{"compound": "Sr₂MnUO₆", "space_group": "P2₁/c", "method": "r²SCAN+U", "maximum atomic magnetic moment μ_max [μB]": 4.20, "J_s [T]": 0.41, "energy by which FM order is favored over the best competing order [meV per magnetic atom]": 1}
{"compound": "CeMoIr₄Si₂", "space_group": "Immm", "method": "r2SCAN meta-GGA", "maximum atomic magnetic moment μ_max [μB]": 0.61, "J_s [T]": 0.00, "absolute value of the spin polarization at E_F [%]": 0.0, "energy by which FM order is favored over the best competing order [meV per magnetic atom]": -1}
{"compound": "VO(OH)", "space_group": "Pmn2₁", "method": "r2SCAN meta-GGA", "maximum atomic magnetic moment μ_max [μB]": 1.54, "J_s [T]": 0.71, "energy by which FM order is favored over the best competing order [meV per magnetic atom]": 18}
{"compound": "Fr₇Fe₂Cl₁₁", "space_group": "C2/m", "method": "r²SCAN+U+rVV10", "maximum atomic magnetic moment μ_max [μB]": 3.57, "J_s [T]": 0.00, "energy by which FM order is favored over the best competing order [meV per magnetic atom]": -1.2}
{"compound": "Mn₂Co₄GaP", "space_group": "P4/mmm", "method": "r2SCAN meta-GGA", "maximum atomic magnetic moment μ_max [μB]": 3.25, "J_s [T]": 1.32, "absolute value of the spin polarization at E_F [%]": 94, "energy by which FM order is favored over the best competing order [meV per magnetic atom]": 158}
{"compound": "TlW₂O₆", "space_group": "Ima2", "method": "r2SCAN meta-GGA", "maximum atomic magnetic moment μ_max [μB]": 0.23, "J_s [T]": 0.08, "absolute value of the spin polarization at E_F [%]": 100, "energy by which FM order is favored over the best competing order [meV per magnetic atom]": 12.6}
{"compound": "Li3FeP2", "space_group": "Pn-3m", "method": "r2SCAN meta-GGA", "maximum atomic magnetic moment μ_max [μB]": 3.32, "J_s [T]": 0.00, "energy by which FM order is favored over the best competing order [meV per magnetic atom]": -468}
{"compound": "NpPtSn", "space_group": "F-43m", "method": "r²SCAN+rVV10", "maximum atomic magnetic moment μ_max [μB]": 3.48, "J_s [T]": 0.00, "absolute value of the spin polarization at E_F [%]": 0.0, "energy by which FM order is favored over the best competing order [meV per magnetic atom]": -80.7}